ZnWO4 [P2/c] by r2SCAN => r2SCAN-BTE phonon thermal conductivity at 300 K, maximised over all directions 6.45 W/(m K)
Mg2SnGeN4 [Pc], temperature: 300 by r2SCAN => r2SCAN-BTE phonon thermal conductivity at 300 K, maximised over all directions 46.71 W/(m K), isotropic average of the lattice thermal conductivity tensor at 300 K without isotopic disorder (phonon Boltzmann equation, r2SCAN meta-GGA) 48.11 W/(m K), four-phonon scattering rate of heat-carrying phonons normalized to their total rate at 300 K (Boltzmann equation, r2SCAN functional) 2.1 %, r2SCAN BTE mean free path Λ50 at 50% thermal conductivity accumulation at 300 K 387.0 nm, r2SCAN phonon thermal conductivity in the a direction at 300 K from Boltzmann transport theory 43.16 W/(m K), b-axis κl at T = 300 K obtained by solving the BTE with the r²SCAN functional 44.37 W/(m K)
MgHg2ZnTe4 [I-4] by r2SCAN+rVV10 => r2SCAN-BTE phonon thermal conductivity at 300 K, maximised over all directions 0.85 W/(m K)
LiHfON [I41md], temperature: 300, grain: 20 by r2SCAN => r2SCAN-BTE phonon thermal conductivity at 300 K, maximised over all directions 11.10 W/(m K), isotropic average of the lattice thermal conductivity tensor at 300 K without isotopic disorder (phonon Boltzmann equation, r2SCAN meta-GGA) 10.61 W/(m K), four-phonon scattering rate of heat-carrying phonons normalized to their total rate at 300 K (Boltzmann equation, r2SCAN functional) 17.9 %, r2SCAN BTE mean free path Λ50 at 50% thermal conductivity accumulation at 300 K 310.1 nm, r2SCAN phonon thermal conductivity in the a direction at 300 K from Boltzmann transport theory 11.10 W/(m K), b-axis κl at T = 300 K obtained by solving the BTE with the r²SCAN functional 11.10 W/(m K)